TiNi₅Ge [P4/mmm] | DFT-r2SCAN | reflectance (λ = 450 nm) 63 % | reflectance (λ = 550 nm) 68 % | reflectance (λ = 633 nm) 66 % | reflectance (λ = 650 nm) 66 %
Ag2AuGa [Pnma] | DFT-r2SCAN | reflectance (λ = 450 nm) 70 % | reflectance (λ = 550 nm) 70 % | reflectance (λ = 633 nm) 71 % | reflectance (λ = 650 nm) 71 %
La₃Ga₁₁ [Immm] | DFT-r2SCAN | reflectance (λ = 450 nm) 63 % | reflectance (λ = 550 nm) 63 % | reflectance (λ = 633 nm) 65 % | reflectance (λ = 650 nm) 65 %
Nb4W3Mo4 [C2/m] | DFT-r2SCAN | reflectance (λ = 450 nm) 60 % | reflectance (λ = 550 nm) 57 % | reflectance (λ = 633 nm) 60 % | reflectance (λ = 650 nm) 61 %
SrNiIn₂ [Cmcm] | DFT-r2SCAN | reflectance (λ = 450 nm) 55 % | reflectance (λ = 550 nm) 60 % | reflectance (λ = 633 nm) 64 % | reflectance (λ = 650 nm) 64 %
Pd₈Al₂Ge [C2/m] | DFT-r2SCAN | reflectance (λ = 450 nm) 50 % | reflectance (λ = 550 nm) 55 % | reflectance (λ = 633 nm) 58 % | reflectance (λ = 650 nm) 58 %
Au₂AlSn₂ [Cmc2₁] | DFT-r2SCAN | reflectance (λ = 450 nm) 58 % | reflectance (λ = 550 nm) 59 % | reflectance (λ = 633 nm) 62 % | reflectance (λ = 650 nm) 63 %
Sr₆Au₅Sn [Immm] | DFT-r2SCAN | reflectance (λ = 450 nm) 24 % | reflectance (λ = 550 nm) 53 % | reflectance (λ = 633 nm) 66 % | reflectance (λ = 650 nm) 67 %
LaNi2GaSn [P4/nmm] | DFT-r2SCAN | reflectance (λ = 450 nm) 43 % | reflectance (λ = 550 nm) 43 % | reflectance (λ = 633 nm) 54 % | reflectance (λ = 650 nm) 55 %
YTaB4 [P6/mmm] | DFT-r2SCAN | reflectance (λ = 450 nm) 49 % | reflectance (λ = 550 nm) 52 % | reflectance (λ = 633 nm) 54 % | reflectance (λ = 650 nm) 55 %
Ta₂MoZn [P4/mmm] | DFT-r2SCAN | reflectance (λ = 450 nm) 51 % | reflectance (λ = 550 nm) 55 % | reflectance (λ = 633 nm) 59 % | reflectance (λ = 650 nm) 59 %
Sr₂RhZn₃Ga₄ [P4̄m2] | DFT-r2SCAN | reflectance (λ = 450 nm) 52 % | reflectance (λ = 550 nm) 62 % | reflectance (λ = 633 nm) 71 % | reflectance (λ = 650 nm) 72 %